DFT results

Compound	Case	Method	Remark	Band shift due to the defect at cation plane 1, relative to E_F [eV]	Band shift due to the defect at cation plane 2, relative to E_F [eV]	Band shift due to the defect at cation plane 3, relative to E_F [eV]	Band shift due to the defect at cation plane 4, relative to E_F [eV]	Band shift due to the defect at cation plane 5, relative to E_F [eV]	Band shift due to the defect at cation plane 6, relative to E_F [eV]
ferroelectric o-phase (Pca21) Hf0.5Zr0.5O2 (001) layer between two grounded Ta-terminated TaC (111) contacts	8 cation planes thick, ordered alloy, rock-salt TaC strained to fit the film, abrupt single-domain model, polarization counted from cubic fluorite, polarized from bottom to top, with one O moved from the film's outermost layer into the electrode at the top interface, one per 79 Å², neutral cell, planes counted from the interface that the polarization points away from	r²SCAN+rVV10	not checked against measurements; an electrode reconstructed; the defect may be spread over several sites	0.02	-0.03	-0.06	-0.11	-0.15	-0.19
MFM capacitor at 0 V (ferroelectric: Pca21 Hf0.5Zr0.5O2 (111), both electrodes: Pt (111))	6 cation planes thick, ordered alloy, fcc Pt strained to fit the film, abrupt single-domain model, polarization counted from cubic fluorite, polarized from bottom to top, with one O vacancy just under cation plane 2 from the bottom (by its place in the cubic fluorite), on a site that is fourfold in the bulk, one per 45 Å², neutral cell, planes counted from the interface that the polarization points away from	r²SCAN+rVV10	not checked against measurements; an electrode reconstructed	-0.28	-0.17	-0.14	0.06	0.04	-0.02